{"compound": "iridium (Ir)", "space_group": "Fm-3m", "system": "pair formed by an off-center F_Ir substitutional defect and an interstitial C atom, 108-atom host supercell", "method": "DFT (r2SCAN)", "C-F distance (in the most stable configuration found) [Å]": 1.36}